Formula & Space group & Case & Functional & 100 × F$_{cubic}$/F$_{harmonic}$ at classical thermal displacements & Percent 4-phonon contribution to τ⁻¹ of heat-carrying phonons & Percentage contribution of tunneling to thermal conductivity \\
\hline
cobalt metaphosphate & C2/c & at 300 K & r2SCAN+U & 13 & 15 & 7 \\
SrVTeO₆ & P312 & T/K = 600 & r²SCAN & 21 & 7 & 27 \\
BaGe(BO3)2 & R-3 & at 600 K & r²SCAN & 19 & 18 & 13 \\
Al$_2$GaScS$_6$ & C2/c & at 300 K & r²SCAN & 18 & 26 & 33 \\
GdFeO3-type VTmO$_3$ & - & at 300 K & r2SCAN+U & 15 & 7 & 7 \\
barium indate & C2/m & at 300 K & r²SCAN & 19 & 8 & 11 \\
Zr$_3$Ba$_2$O$_8$ & C2/m & at 600 K & r²SCAN & 21 & 8 & 19 \\
potassium nickel(IV) periodate & P312 & at 600 K & r²SCAN & 19 & 17 & 5 \\
scandium niobate & C2/m & at 300 K & r²SCAN & 14 & 8 & 5 \\
Y$_3$O$_2$F$_5$ & Pnma & at 600 K & r²SCAN & 20 & 21 & 43 \\
FePS & Pmn2$_1$ & at 300 K & r²SCAN & 12 & 7 & 0.00 \\
SnZrO$_4$ & I$\bar{4}$m2 & at 600 K & r²SCAN & 19 & 11 & 5 \\
Fe3BO6 & Pnma & at 300 K & r2SCAN+U & 13 & 5 & 8 \\
SbAsTe$_3$ & C2/m & at 300 K & r2SCAN+rVV10 & 21 & 9 & 12 \\
KCrV2O7 & P2/c & at 300 K & r2SCAN+U & 15 & 11 & 10 \\
CdTbCsSe$_3$ & Cmcm & at 600 K & r2SCAN+rVV10 & 30 & 25 & 16 \\